A substitutional zirconium impurity at the niobium site (Zr_{Nb}) in Nb2 Pt1 Te6 [No. 12] (on 1 of 10 sublattice sites) was studied in r2SCAN+rVV10, where its density of states within about 0.4 eV of the Fermi level equals 0.299 states/eV per atom.

A neutral sulfur vacancy (V_{S}) (site 1 of 3) in a sheet of Fe1 Nb2 S6 (27-atom supercell, referenced to the pure elements) was studied in PBEsol, where its formation energy equals 1.93 eV.

A (100)-oriented surface of Co2 La1 P2 [No. 129] (slab thickness = 4.0 Å) was studied in PBEsol, where its work function equals 3.57 eV.

Within SevenNet-0 (machine-learned potential), Cu1 Pd2 Pt6 [No. 187] is found to have a formation energy of -0.03 eV/atom.

Fe4 Ga1 Zn1 [No. 12] was studied in HSE06, where its density of states within about 0.2 eV of the Fermi level equals 0.335 states/eV per atom, its spin polarisation near the Fermi level equals -22.61 % and its largest spin moment on one atom equals 2.837 μB.

Within PBEsol+SOC, MnRu5Al4 [P4/mmm] is found to have a density of states within about 0.2 eV of the Fermi level of 0.719 states/eV per atom, a largest spin moment on one atom of 2.507 μB and a largest orbital moment on one atom, in size of 0.026 μB.

A (100)-oriented surface of Al1 Ta1 Y1 [No. 129] (slab thickness = 4.1 Å) was studied in vdW-DF, where its density of states within about 0.2 eV of the Fermi level equals 0.927 states/eV per atom.

Within HSE06, the (100) surface of RaMnSbF [P4/nmm] (9.0 Å film) (remark: not the ground state; doubtful: it includes the strain energy of another functional's geometry) is found to have a surface energy of 0.97 J/m2.

Within r2SCAN+D3(BJ), a substitutional selenium impurity at the bromine site (Se_{Br}) in Br1 Cl3 W1 [No. 12] (on 1 of 6 sublattice sites) is found to have a largest spin moment on one atom of 0.250 μB.

Ga1 Mg1 [No. 63] was studied in HSE06, where its density of states within about 0.2 eV of the Fermi level equals 0.252 states/eV per atom and its mean Fermi velocity equals 11.52 10⁵ m/s.

Within r2SCAN+rVV10, CrGe2F6 [P-1] is found to have a lattice constant a of 4.870 Å, a lattice constant b of 4.930 Å, a lattice constant c of 6.215 Å, a density of 3.695 g/cm³, a mean distance to the nearest neighbour of 1.874 Å and a mean spacing of the layers of 6.197 Å.

Ag1 Ba1 Ga1 Ge2 [No. 119] was studied in LDA, where its lowest optical phonon at the zone centre (negative if imaginary) equals -30.22 cm⁻¹.

A (10-10)-oriented surface of As2 La1 Li3 [No. 164] (slab thickness = 14.9 Å) was studied in PBEsol, where its electron affinity equals 3.57 eV.

Cd1 K2 P2 Rb2 [No. 160] was studied in PBEsol+D3(BJ), where its longitudinal speed of sound in a polycrystal equals 3.394 km/s, its transverse speed of sound in a polycrystal equals 1.768 km/s and its elastic Debye temperature equals 180.1 K.

Within PBEsol, a substitutional sulfur impurity at the chlorine site (S_{Cl}) in Cl2 I2 K2 Mg1 [No. 139] (on 1 of 10 sublattice sites) is found to have a net spin moment of the cell of 1 μB and a largest spin moment on one atom of 0.482 μB.

A (11-20)-oriented surface of Ag1 Al6 Ni1 Pt2 [No. 156] (slab thickness = 6.3 Å) was studied in HSE06, where its computed band gap equals 0.00 eV.

Co3 Ni1 [No. 139] was studied in r2SCAN, where its density of states within about 0.2 eV of the Fermi level equals 0.736 states/eV per atom, its mean Fermi velocity equals 4.100 10⁵ m/s, its spin polarisation near the Fermi level equals -64.19 %, its shear modulus (Hill average) equals 102.3 GPa, its Young's modulus (Hill average) equals 265.2 GPa and its elastic constant C11 equals 277.5 GPa.

Within PBE0-1/3, a substitutional tellurium impurity at the selenium site (Te_{Se}) (site 2 of 3) in Mo2 S3 Se3 W1 [No. 156] (on 1 of 12 sublattice sites) is found to have a computed widest gap near the Fermi level of 1.966 eV and a computed gap between filled and empty levels of 1.966 eV.

Within HSE06, a (11-20)-oriented surface of Au1 Ga1 Zr1 [No. 187] (slab thickness = 8.7 Å) (remark: doubtful: it includes the strain energy of another functional's geometry) is found to have a surface energy of 1.83 J/m2.

Within optB88-vdW, Cu4 Ge1 Mg2 S6 Se2 Si1 [No. 8] (remark: doubtful: it includes the strain energy of another functional's geometry) is found to have a formation energy of -0.71 eV/atom.

Within TASK, a (100)-oriented surface of Ge2 Hf1 Ni2 [No. 139] (slab thickness = 7.6 Å) is found to have a density of states within about 0.2 eV of the Fermi level of 0.814 states/eV per atom.

Within r2SCAN, a neutral carbon interstitial defect (C_{i}) in Mo1 Ta5 [No. 123] (24-atom simulation cell) is found to have a largest shift of a host atom of 0.363 Å.

Within PBEsol, the (11-20) surface of KBiSeTe [R3m] (8.7 Å film) is found to have an electron affinity of 3.07 eV.

A substitutional germanium impurity at the tin site (Ge_{Sn}) (site 2 of 2) in O2 Sn3 Sr9 [No. 164] (on 1 of 6 sublattice sites) was studied in r2SCAN+SOC, where its substitution energy equals 0.72 eV.

Within r2SCAN, a (0001)-oriented surface of Ag3 Mg1 Zn3 [No. 176] (slab thickness = 9.0 Å) is found to have a mean distance to the nearest neighbour of 2.739 Å, a distance between the film's outermost nuclei of 7.213 Å and a shortest distance between two atoms of 2.715 Å.

Within DD-RSH-CAM, a substitutional platinum impurity at the zinc site (Pt_{Zn}) (site 2 of 3) in Mo2 O9 Zn3 [No. 11] (on 1 of 6 sublattice sites) is found to have a computed widest gap near the Fermi level of 5.050 eV and a computed gap between filled and empty levels of 5.050 eV.

Within PBEsol, Ce1 Pt1 Zn1 [No. 62] is found to have a formation energy of -0.79 eV/atom.

Within HISS, a two-dimensional structure of Ag1 P2 Sc1 Se6 [No. 163] (3 monolayers) (remark: doubtful: the cell may not be fully relaxed) is found to have a computed smallest direct gap of 3.044 eV.

Within PBEsol, the (110) surface of Ta5Cr [C2/m] (9.1 Å film) is found to have a work function of 3.85 eV.

Within revTPSS, the (001) surface of SrPo [Fm-3m] (10.1 Å film) is found to have an ionization energy of 4.36 eV.

Within HISS+SOC, a (110)-oriented surface of Pb4 S1 Se2 Te1 [No. 123] (slab thickness = 15.4 Å) is found to have an ionization energy of 4.67 eV.

A two-dimensional structure of bismuth selenoiodide (BiSeI) [No. 11] (2 monolayers) was studied in HSE12, where its computed band gap equals 2.27 eV. Experiment gives bulk BiSeI (Pnma) an optical gap of 1.28 eV (optical absorption).